Computed values

crystal	case	method	remark	result
CF4 adsorbate on a clean bixbyite Y2O3(111) slab	adsorbed without dissociation, 0.52/nm²	RPBE-D3//r2SCAN+rVV10	not checked against measurements	adsorption energy, defined as E(adsorbate/surface) − E(surface) − E(free adsorbate) -0.14 eV
HF adsorbed on Ru/Si-terminated CsCl-type RuSi(110) precovered with 14.4 F per nm²	0.97 nm² cell	rev-vdW-DF2	this method missed its lab check on clean surfaces; the surface itself rearranges; the layer rearranges into a lower form than its reference; an adsorbed state may be short-lived; the layer has a lower arrangement that the search missed; the search may have missed a lower arrangement of the layer; may include a further rebuilding of the surface; the layer is metastable	energy of adsorption (negative = exothermic) -0.31 eV
SiH3Cl/RhSi(011) (MnP-type, b < a < c setting, Si-terminated) with 8.8 Cl/nm² preadsorbed	periodic surface cell of 1.58 square nanometres	rev-vdW-DF2	this method missed its lab check on clean surfaces	energy of adsorption (negative = exothermic) -0.27 eV
trimethylsilane (3MS) adsorbed on clean aluminum(111)	adsorbed without dissociation, 0.91/nm²	r2SCAN+rVV10	this method missed its lab check	adsorption energy, defined as E(adsorbate/surface) − E(surface) − E(free adsorbate) -0.39 eV
Pt(CH3)2(cod) adsorbed on Pt(111)	cod: 1,5-cyclooctadiene	rev-vdW-DF2	this method missed its lab check	energy of adsorption (negative = exothermic) -2.10 eV; formation energy relative to Pt(s), CH4(g) and H2(g) 7.82 eV
O2 on the TMM-covered Ru(10-15) surface (2.2 TMM nm⁻²)	1.35 nm² cell, tmm: trimethylenemethane	r2SCAN+rVV10//rev-vdW-DF2	the same calculation in rev-vdW-DF2 missed its lab check on clean surfaces; the layer rearranges into a lower form than its reference; an adsorbed state may be short-lived; it may split as it lands; the search may have missed a lower arrangement of the layer	energy of adsorption (negative = exothermic) -2.94 eV
MoH2Cp2 adsorbed on Mo(110) precovered with 11.4 O per nm²	periodic surface cell of 1.75 square nanometres	rev-vdW-DF2	this method missed its lab check on clean surfaces; an adsorbate's ring lies on the surface, and has nearly left its metal; the layer has a lower arrangement that the search missed	energy of adsorption (negative = exothermic) -2.33 eV
SiH2Cl2 adsorbed on bare diamond(100), with symmetric dimers (2×1)	coverage 0.99 per nm², intact	RPBE-D3//r2SCAN+rVV10	the same calculation in r2SCAN+rVV10 missed its lab check; at best metastable, as a reacted form is lower in r2SCAN+rVV10	adsorption energy, defined as E(adsorbate/surface) − E(surface) − E(free adsorbate) -0.26 eV
Al(CH3CH(CH2)CH3)2Cl on the Al termination of NiAl(100)	-	optB88-vdW//rev-vdW-DF2	the same calculation in rev-vdW-DF2 missed its lab check	energy of adsorption (negative = exothermic) -2.41 eV; E_f (vs. Al(s), CH4(g), HCl(g), H2(g)) 1.36 eV
XeF2 on pristine rutile-type TiO2(110)	adsorbed without dissociation, 0.87/nm²	HSE06-D3//r2SCAN+rVV10	not checked against measurements; depends on the slab's thickness; at best metastable, as a reacted form is lower in r2SCAN+rVV10	adsorption energy, defined as E(adsorbate/surface) − E(surface) − E(free adsorbate) -0.95 eV
CO2 on the GaN(0001) surface with 3/4 ML OH and 1/4 ML H2O on the top Ga atoms	adsorbed without dissociation, 0.95/nm²	RPBE-D3//r2SCAN+rVV10	not checked against measurements; the slab has an unscreened polarization field; the surface is metastable, as it has a lower form; at best metastable, as a reacted form is lower in r2SCAN+rVV10	adsorption energy, defined as E(adsorbate/surface) − E(surface) − E(free adsorbate) -0.23 eV
N2 on Al/Cu-terminated θ-CuAl2(101)	-	rev-vdW-DF2	this method missed its lab check	energy of adsorption (negative = exothermic) -0.08 eV; formation energy w.r.t. NH3(g) + H2(g) 1.60 eV
CH2NCCH on Al/Cu-terminated η2-CuAl(001) (axis setting b < c < a)	-	RPBE//rev-vdW-DF2	the same calculation in rev-vdW-DF2 missed its lab check	energy of adsorption (negative = exothermic) -2.59 eV; reaction energy to form it from the gases CH4, NH3 and H2 4.87 eV
SiH3N(CH3)2 adsorbed on Si-terminated IrSi(011) (axes b < a < c) precovered with 3.8 N(CH3)2 per nm²	periodic surface cell of 1.57 square nanometres	optB88-vdW//rev-vdW-DF2	the same calculation in rev-vdW-DF2 missed its lab check on clean surfaces; the layer rearranges into a higher form than its reference, and a lower one may exist; it may split as it lands	energy of adsorption (negative = exothermic) -0.61 eV
Sn(NMe2)4 adsorbed on α-cristobalite SiO2(101) with 4.9 F per nm²	adsorbed without dissociation, 0.61/nm²	RPBE-D3//r2SCAN+rVV10	not checked against measurements	adsorption energy, defined as E(adsorbate/surface) − E(surface) − E(free adsorbate) -0.56 eV
H2O2 on Ir(111) with 2.9 preadsorbed CH2CHCH2 per nm²	periodic surface cell of 1.03 square nanometres	RPBE//rev-vdW-DF2	the same calculation in rev-vdW-DF2 missed its lab check on clean surfaces	energy of adsorption (negative = exothermic) 0.09 eV
atomic Cl on Al–Co-terminated CoAl(110) in the presence of 5.5 adsorbed C2H5 per nm²	periodic surface cell of 0.91 square nanometres	optB88-vdW//rev-vdW-DF2	the same calculation in rev-vdW-DF2 missed its lab check on clean surfaces; the layer rearranges into a higher form than its reference, and a lower one may exist; the search may have missed a lower arrangement of the layer	energy of adsorption (negative = exothermic) -3.51 eV; ΔE_ads relative to the clean surface (positive = weaker adsorption) 0.24 eV
Ni(acac)2 adsorbed on Ni/Si-terminated NiSi(111) precovered with 3.9 I per nm²	1.54 nm² cell, acac: acetylacetonate	r2SCAN+rVV10//rev-vdW-DF2	the same calculation in rev-vdW-DF2 missed its lab check on clean surfaces	energy of adsorption (negative = exothermic) -2.34 eV
Ti(N(CH3)2)4 adsorbed on Si-terminated C54-TiSi2(111) precovered with 3.9 N(CH3)2 per nm²	periodic surface cell of 1.82 square nanometres	optB88-vdW//rev-vdW-DF2	the same calculation in rev-vdW-DF2 missed its lab check on clean surfaces; the search may have missed a lower arrangement of the layer	energy of adsorption (negative = exothermic) -0.86 eV
trisilylamine adsorbed on hydroxylated hexagonal La2O3(0001), with 10.0 OH per nm²	adsorbed without dissociation, 0.83/nm²	ωB97M-V//r2SCAN+rVV10	not checked against measurements; one of several forms of this termination; the surface is metastable, as it has a lower form; a bond of the surface opens	adsorption energy, defined as E(adsorbate/surface) − E(surface) − E(free adsorbate) -1.27 eV
WCl5/AlN(10-10), clean surface	adsorbed without dissociation, 1.08/nm²	r2SCAN+rVV10	not checked against measurements; at best metastable, as a reacted form is lower in r2SCAN+rVV10	adsorption energy, defined as E(adsorbate/surface) − E(surface) − E(free adsorbate) -5.72 eV
CO/GaP(110), clean surface	adsorbed without dissociation, 0.80/nm²	HSE06-D3//r2SCAN+rVV10	the same calculation in r2SCAN+rVV10 missed its lab check	adsorption energy, defined as E(adsorbate/surface) − E(surface) − E(free adsorbate) -0.49 eV
COS adsorbed on H-terminated Si(111), with one H on each top Si atom	adsorbed without dissociation, 0.87/nm²	rev-vdW-DF2//r2SCAN+rVV10	not checked against measurements	adsorption energy, defined as E(adsorbate/surface) − E(surface) − E(free adsorbate) -0.16 eV
CO/β-Si3N4(10-10) (clean surface)	adsorbed without dissociation, 0.76/nm²	RPBE-D3//r2SCAN+rVV10	not checked against measurements; a bond of the surface opens	adsorption energy, defined as E(adsorbate/surface) − E(surface) − E(free adsorbate) -1.28 eV